| crystal | functional | d$_{min}$(Si–Ir), adsorbate Si to surface Ir [Å] | longest F-Si bond length in the adsorbate [Å] | internal Si-H bond length of the adsorbate [Å] |
|---|---|---|---|---|
| Ir(111) with adsorbed SiHF$_{2}$ | rev-vdW-DF2 | 2.35 | 1.62 | 1.49 |